{"compound": "monoclinic Co₂GeSi(100) surface", "space_group": "P2₁, No. 4", "system": "4.5 Å thin film", "method": "DFT (PBE)", "remark": "doubtful: it includes the strain energy of another functional's geometry", "surface energy [J/m²]": 1.4}
{"compound": "tetragonal NbRu₂Ta(110) surface", "space_group": "P4/mmm, No. 123", "system": "8.7 Å thin film", "method": "DFT-LDA", "remark": "doubtful: it includes the strain energy of another functional's geometry", "surface energy [J/m²]": 2.8}
{"compound": "monoclinic Pb₅Se₆Sn(010) surface", "space_group": "C2/m, No. 12", "system": "6.4 Å thin film", "method": "PET-OMAD-S (machine-learned potential)", "surface energy [J/m²]": 0.6}
{"compound": "monoclinic Al₂CoNi(100) surface", "space_group": "P2₁, No. 4", "system": "4.6 Å thin film", "method": "PET-OMat-S (machine-learned potential)", "surface energy [J/m²]": 1.8}
{"compound": "MnP-type MoAs", "space_group": "Pnma", "system": "(100) surface, 6.1 Å film", "method": "r2SCAN meta-GGA", "remark": "doubtful: it includes the strain energy of another functional's geometry", "surface energy [J/m²]": 2.1}
{"compound": "tetragonal AlN₅Sc₄(110) surface", "space_group": "I4/m, No. 87", "system": "19.6 Å thin film", "method": "PET-OMAD-S (machine-learned potential)", "surface energy [J/m²]": 2.1}
{"compound": "trigonal CLaLi₃Se(112̄0) surface", "space_group": "P3m1, No. 156", "system": "4.0 Å thin film", "method": "DFT (PBE)", "surface energy [J/m²]": 0.6}
{"compound": "NaLiV2O6", "space_group": "C2/c", "system": "(001) surface, 8.0 Å film", "method": "PET-OMat-S (machine-learned potential)", "surface energy [J/m²]": 0.4}
{"compound": "LiBeAs", "space_group": "P4/nmm", "system": "(100) surface, 3.7 Å film", "method": "MACE-MPA-0 (machine-learned potential)", "surface energy [J/m²]": 0.6}
{"compound": "4H hexagonal Ag(0001) surface", "system": "11.9 Å thin film", "method": "RPBE", "surface energy [J/m²]": 0.5, "experiment": "Ag (Fm-3m): mean surface energy = 1.14 J/m²"}
{"compound": "trigonal CIn₂O(112̄0) surface", "space_group": "P3m1, No. 156", "system": "7.4 Å thin film", "method": "SevenNet-l3i5 (machine-learned potential)", "surface energy [J/m²]": 0.9}
{"compound": "monoclinic Cd₂Hg₃Se₂Te₃(010) surface", "space_group": "Cm, No. 8", "system": "6.9 Å thin film", "method": "MACE-MPA-0 (machine-learned potential)", "surface energy [J/m²]": 0.1}